Computed values

When the reaction O-ZnCl* + H → O-Zn* + HCl (ligand's removal by a hydrogen atom; following O-H* + ZnCl2 → O-ZnCl* + HCl; the grafted Zn is bonded to one O and one OH of the surface) on α-cristobalite SiO2(101) terminated by 4.9 non-geminal single silanol groups per nm² (1.63 nm² slab cell) is calculated with r²SCAN+rVV10, the zero-point correction to the activation barrier (from the adsorbed state) is 0.05 eV, the zero-point correction to the transition-state energy (relative to the separated reactants) is 0.06 eV, the zero-point correction to the adsorption energy before reaction is 0.01 eV and the zero-point correction to the reaction energy (from the separated reactants to the separated products) is 0.13 eV.